## KNaSb2O4 [C2]
PBEsol+D3(BJ) results
electron effective mass m*: 0.81 mₑ

## HfSe [P-6m2]
LDA results
atomic volume: 18.4 Å^3/atom

## HfZr2 [P6/mmm], -1.5% biaxial strain in the (0001) plane, other dimensions held
HSE03 results
theoretical E_gap: 0.00 eV
expt.: unstrained HfZr2 (phase not stated): band gap = 0 eV (a metal, no gap)

## Ga2AlP3 [C2221]
LDA results
ΔHf: -0.50 eV/atom

## ZrRuRhGa [F-43m]
GGA-PBEsol results
remark: doubtful
electron-phonon interaction constant lambda: 0.035
mean free path of electrons at 300 K: 60.85 nm

## Fr2MnI2Cl4 [I4/mmm], +0.5% biaxial strain in the (001) plane
GGA-PBEsol results
net spin moment: 0.33 μB per atom

## CsPbGaCl6 [P312]
r2SCAN+SOC results
ΔHf: -1.51 eV/atom

## ScZr2Al [I-4m2]
optPBE-vdW results
electronic density of states near the Fermi level (within about 0.2 eV): 0.797 states/eV per atom
average band velocity magnitude at EF: 2.416 10⁵ m/s
free-carrier plasma energy averaged over all directions: 2.505 eV
bare in-plane plasma frequency ωp,ab: 2.471 eV
ωp ∥ c: 2.572 eV
directionally averaged resistivity–mean free path product: 23.19 10⁻¹⁶ Ω m²

## Ca2Pd3Al [R-3m]
HSE results
atomic volume: 19.1 Å^3/atom

## B5N3PAs [Imm2]
r²SCAN results
remark: without LO-TO splitting
highest-frequency Γ mode without LO–TO splitting: 1039 cm^-1

## BeCu2 [I4/mmm]
r²SCAN results
electronic density of states near the Fermi level (within about 0.2 eV): 0.249 states/eV per atom
free-carrier plasma energy averaged over all directions: 8.713 eV
bare in-plane plasma frequency ωp,ab: 9.105 eV
ωp ∥ c: 7.870 eV
directionally averaged resistivity–mean free path product: 7.196 10⁻¹⁶ Ω m²
in-plane ρ0 × λ (⊥ c): 6.575 10⁻¹⁶ Ω m²

## Fr2K2OI2 [I4/mmm]
r²SCAN results
atomic volume: 42.0 Å^3/atom